Computed values

Task: estimate the HSE06 ΔSCF on r²SCAN+rVV10 geometries result for a Si atom (bonded to 2 H and I, and to O of the surface) of intact adsorbed SiH2I2 on bare monoclinic ZrO2(-111) (coverage 0.75 per nm²) (remark: not checked against measurements; partly dissociated, with a bond stretched by over 18%; at best metastable, as a reacted form is lower).
Answer: Si 2p3/2 BE shift relative to gas-phase SiH2I2 (Si bonded to 2 H and 2 I) -1.21 eV

Task: estimate the r²SCAN+rVV10 result for a shorted MIM capacitor with a wurtzite Al0.67Sc0.33N(0001) dielectric and Al(111) electrodes (8 cation planes thick, ordered alloy with zigzag chains of the rarer cation, fcc Al strained to fit the film, abrupt single-domain model, polarized from bottom to top, with one N moved from the film's outermost layer into the electrode at the bottom interface, one per 55 Å², neutral cell, planes counted from the interface that the polarization points away from) (remark: not checked against measurements; an electrode reconstructed).
Answer: band shift due to the defect at cation plane 7, relative to E_F -0.03 eV and band shift due to the defect at cation plane 8, relative to E_F -0.03 eV